Simulation summary

r²SCAN predicts that the (001) surface of DyCoSi2 in Cmcm (no spin) has a surface formation energy of 1.6 J m-2. r²SCAN predicts that Gd₃V₂N₆ in I4/mmm, tetragonal has a B0 of 186 GPa. r²SCAN gives Nb₂Fe₃Co in P6₃/mmc, hexagonal a density ρ of 8.40 g/cm3, a ΔE vs. competing phases of 52 meV/atom, a cohesive energy of the solid of 5.31 eV atom⁻¹ and a density of states at the Fermi level of 1.12 per eV per atom. r²SCAN predicts that Tb₅Zn₄In in P4/mmm, tetragonal (remark: 4f moments left out; the magnetic order is undecided) has a magnetization M of 0.0 μB/atom. DD-r²SCANH with spin-orbit coupling gives double perovskite La₂ZnPtO₆ an offset of the lowest direct gap above the band gap computed with DD-r²SCANH of 0.00 eV. r²SCAN gives ZrNb₃C in Pnma, orthorhombic a magnetization M of 0.0 μB/atom. r²SCAN+rVV10 gives a neutral tin vacancy defect in Sn₄TeS₃ in Pm, monoclinic a vacancy-induced change in total magnetic moment of 0.00 μB. r²SCAN+rVV10 gives Dy5Se4 in R-3m a shear modulus of elasticity of 36 GPa and an E-modulus of 93 GPa. r²SCAN predicts that PrPt₃P in P4/nmm, tetragonal has a density ρ of 13.77 g/cm3, a ΔE vs. competing phases of -4 meV/atom and a density of states at the Fermi level of 0.41 per eV per atom. DD-r²SCANH with spin-orbit coupling gives Ca₂CdP₂ in Cmc2₁, orthorhombic an offset of the lowest direct gap above the band gap computed with DD-r²SCANH of 0.07 eV. r²SCAN gives Sc₃P₂Te in P6₃/mmc, hexagonal a calculated energy band gap of 0.0 eV. r²SCAN predicts that LaCoNi4 in Cmmm has an average formation energy E_f for a vacancy set of 1.32 eV. r²SCANh predicts that Cd8Ge7SiP16 in I-4 (no spin) has an atomic volume of 22 Å³ per atom. r²SCAN predicts that the (11-21) surface of 10H-ZnS in P63mc has a surface formation energy of 0.6 J m-2. Experimentally, Ca3V2O8 (II, trigonal, R3c) has a density of 3.172 g/cm³. r²SCAN predicts that Ca₃V₂O₈ in C2/m, monoclinic has a density ρ of 3.46 g/cm3, a ΔE vs. competing phases of 0 meV/atom and a cohesive energy of the solid of 6.01 eV atom⁻¹. r²SCAN predicts that Dy₂Ru₂Be in Immm, orthorhombic (remark: 4f moments left out) has a magnetization M of 0.0 μB/atom.